DFT results

| Formula | Symmetry | Method | Mean atomic volume [Å3/atom] |
|---|---|---|---|
| CaZn15Si8O32 | P1 | r2SCANh | 12.5 |
| ordered Mg0.9375Cd0.0625B9N | R3m | r²SCAN | 7.9 |
| Sr7Mg16VO24 | P1 | PBE0 | 12.1 |
| Sr16Ni15RhO48 | Cm | r2SCAN+U | 12.1 |